SevenNet-0 (machine-learned potential) gives tetragonal In3Al2P5 (space group No. 119) a V/N of 24 Å³/atom.